First-principles data

[HSE06+D3] K2BaGe2Te2O12 [P-3]: formation energy = -1.69 eV per atom
[hybrid DFT (HSE06)] Ca3SiH2 [Cmcm]: volume = 20.4 Å³ per atom
[DFT (r2SCAN)] ε-Fe2N [P-31m]: formation energy = 0.00 eV per atom; vs experimental value: Fe2N (phase not stated): formation enthalpy -3.762 kJ/mol, or -0.013 eV/atom (298 K)
[r²SCAN, for the best-conducting or the mean polarisation] In2SbTe [P4/mmm]: energy of the lowest plasmon for the best-conducting or the mean polarisation = 13.82 eV
[DFT (r2SCAN)] Li₂MgBi intermetallic [F-43m, No. 216]: volume = 22.2 Å³ per atom
[r²SCAN+rVV10] rubidium platinum zinc oxide (Rb₄PtZnO₂) [C2/m, No. 12]: formation energy = -0.84 eV per atom
[DFT (r2SCAN)] CdI2-type SiS₂: electronic permittivity by r2SCAN = 6.21
[DFT (r2SCAN)] barium calcium gallium oxide (BaCaGa₄O₈) [Imm2, No. 44]: static dielectric constant = 11.3
[DFT (r2SCAN)] vanadium sulfide (VS) [P6₃/mmc, No. 194]: magnetic moment = 0.00 μB per atom
[r²SCAN+rVV10] rubidium zirconium telluride (Rb₂ZrTe₃) [Cmc2₁, No. 36]: calculated band gap = 0.94 eV
[hybrid DFT (HSE06)] Sr₅(PO₄)₃F [P6₃/m, No. 176]: calculated band gap = 7.13 eV
[r²SCAN+rVV10 with independent particles and r²SCAN+rVV10's gap] beta-In₂Se₃: electronic permittivity by independent particles = 11.09, spread of the onset of absorption between polarisations = 0.22 eV; vs experimental value: In2Se3 (phase not stated): electronic permittivity 9.53
[a thermal average over PBEsol's bands (fitted to HSE06's)] potassium lithium selenide (KLiSe) [P4/nmm, No. 129], carriers: electrons: electrons' conductivity mass on HSE06's bands = 0.301 mₑ
[hybrid DFT (HSE06)] K₂Pt(CN)₄ [P2₁/c, No. 14]: formation energy = -0.22 eV per atom
[DFT (r2SCAN)] Pb3V2O8 [R-3m]: density-of-states mass of the electrons = 11.99 mₑ, electron mass in the lightest direction = 4.64 mₑ, electron mass in the heaviest direction = 5.46 mₑ, electrons' distance to the next band at their edge = 0.05 eV, density-of-states mass of the holes = 7.34 mₑ, hole mass in the lightest direction = 1.62 mₑ
[r²SCAN+rVV10] Mg₂ZnBN₃ [P6₃/mmc, No. 194]: density = 3.30 g/cm³, cohesive energy = 4.60 eV/atom